Calculated properties

Sn2MgO3 (P4/nmm, #129) was studied in revTPSS (remark: doubtful: it includes the strain energy of another functional's geometry), where its ΔHf equals -1.69 eV atom⁻¹.
Within DFT-PBEsol, CaCu5-type YNi5 is found to have a ΔHf of -0.31 eV atom⁻¹. In the lab, YNi5 (P6/mmm) shows a formation enthalpy of -204 kJ/mol, or -0.353 eV/atom (298 K, aluminium solution calorimetry).